Computed values

| compound | space group | system | theory | remark | result | experimental value |
|---|---|---|---|---|---|---|
| orthorhombic La2Pt | Pnma | (010) facet | r2SCAN meta-GGA | - | E_vac − E_F 2.8 eV | - |
| monoclinic CaLaInSnO6 | Pc | (010) facet | r2SCAN meta-GGA | - | ionization potential (IP) 6.4 eV | - |
| monoclinic Li12Mg3Hf2Zr7N18 | Cm | (110) facet | r2SCAN meta-GGA | - | surface energy γ 1.8 J m⁻² | - |
| cubic Mg7Fe2O9 | Fm-3m | - | r²SCAN+U | - | theoretical band gap 2.8 eV | - |
| rhombohedral ScIn3S6 | R3 | - | r2SCAN meta-GGA | - | net magnetization 0.0 μB per atom | - |
| Hf3Au4Sn4 | I-42m | (100) surface | r2SCAN meta-GGA | - | surface energy γ 1.4 J m⁻² | - |
| Zn3TeSe2 | Cc | - | r²SCAN+rVV10 | - | volumetric mass density 5.50 g/cm3; formation energy ΔE_cp relative to the most competing phases 14 meV/atom; cohesive energy 2.88 eV atom⁻¹ | - |
| trigonal GaCr3Te8 | P-3m1 | - | r²SCAN+rVV10 | - | net magnetization 0.0 μB per atom | - |
| trigonal ZnGa3Ge2As3Te | P-3m1 | - | r²SCAN+rVV10 | - | theoretical band gap 0.0 eV | - |
| orthorhombic TiWMnCo3Ge3 | Pmn21 | (010) facet | r2SCAN meta-GGA | on (010), N next to Co and Mn, H to Co | activation barrier E_a for NH3(ads) dissociation calculated with the r2SCAN functional 0.51 eV; r²SCAN transition state energy for dissociative chemisorption of NH3 -0.42 eV | - |
| tetragonal Ru2AlSi | P4/mmm | - | r2SCAN meta-GGA | - | bulk elastic modulus 253 GPa | - |
| rhombohedral Ba3Ge2O4 | R-3m | - | r²SCAN+rVV10 | - | theoretical band gap 0.3 eV | - |
| inverse spinel cobalt ferrite | P4122 | - | r²SCAN+U | - | net magnetization 0.4 μB per atom | CoFe2O4 (spinel, Fd-3m): saturation moment per atom = 0.524 μB (0 K) |
| LiAl2O2N | Pmc21 | - | r²SCAN+rVV10 | - | formation energy per atom -2.5 eV atom⁻¹ | - |
| orthorhombic Cs8Na4La4H8OF14 | Pmm2 | (010) facet | r2SCAN meta-GGA | - | surface energy γ 0.3 J m⁻² | - |
| cubic NiFeZr8Ru7Te8 | F-43m | - | HSE06 hybrid DFT | - | theoretical band gap with SOC 1.05 eV | - |